Simulation summary

the gas-phase dissociative ionization e⁻ + MgI → Mg + I⁺ + 2 e⁻
functional: r2SCAN-D4//ωB97X-D3(BJ)
remark: not checked against measurements
minimum energy thermochemically required for the reaction at 0 K: 12.61 eV

OH-terminated 4H-SiC(0001) (one OH per surface Si atom), Cl atom (in Cl3Hf; bonded to Hf; one of 3 alike) of the adsorbed product of the step O-H* + HfCl4 → O-HfCl3* + HCl, coverage 1.02 × 10¹⁴ cm⁻²
functional: PBEsol ΔSCF on r2SCAN+rVV10 geometries
remark: not checked against measurements; an idealized termination; the product may have lower forms
ΔBE(Cl 2p3/2) vs. Cl bonded to Hf in HfCl4(g): -2.84 eV